Simulation summary

1. AuCrS2 (gold chromium sulfide) [No. 166]: r2SCAN size of the S NMR quadrupolar coupling C_Q 9.60 MHz, highest-frequency S NQR line 4.80 MHz